Computed values

[r2SCAN+rVV10] clean (0001) surface of ruthenium, reaction RuCp2 → C10H9Ru* + H* (by C-H scission; RuCp2 = bis(cyclopentadienyl)ruthenium) at a full inhibitor layer of (dimethylamino)trimethylsilane (bound by SiMe3(NMe2) → SiC5H14N* + ½ H2; 1.9 per nm²), 1.57 nm² surface unit cell (remark: not checked against measurements; the inhibitors move aside, over an unknown barrier): reaction energy with the products still adsorbed, referenced to the separated reactants = -1.34 eV